DFT results

Compound & Space group & System & Method & Result \\
\hline
Al3Ge2PdZr3 & No. 157 & Si substitutional on Ge (Si_Ge), 1-in-6 replacement & DFT (r2SCAN) & cell parameter a 6.786 Å; lattice parameter c 3.918 Å; mean dopant–neighbour distance over the 9 closest atoms 2.720 Å; ΔV_atom/V_atom -0.656 % \\
AuCa2Pd3Si4 & No. 115 & - & DFT (r2SCAN) & cell parameter a 4.235 Å; lattice parameter c 9.880 Å \\